DFT results

[HSE06 hybrid DFT] wurtzite AlN (P63mc), Sc on Al's site next to interstitial H, charge 0, spin 1/2, about Cs symmetry, nucleus: N with 3 Al at 1.86 to 1.87 Å and 1 Sc at 2.05 Å, 2.44 Å from the atom with the most spin, mean of 2 alike (remark: this charge is never the stable one): a_iso(¹⁴N) = 3.96 MHz, ¹⁴N anisotropic hyperfine constant b (A∥ = a + 2b) = 2.28 MHz, CQ(¹⁴N) = -0.94 MHz, η = 0.05, local spin population from Voronoi analysis = 0.038 electrons, integrated s spin density inside the atomic PAW sphere = 0.002 electrons
[r2SCAN on HSE06 geometries] BN (F-43m), C on B's site next to interstitial H, charge -1, spin 1/2, about Cs symmetry, nucleus: N with 3 B at 1.48 to 1.49 Å, 1.96 Å from the atom with the most spin (remark: this charge is never the stable one; in a test radical the isotropic part was over 25% off the all-electron value): a_iso(¹⁴N) = 81.7 MHz, ¹⁴N anisotropic hyperfine constant b (A∥ = a + 2b) = 14.1 MHz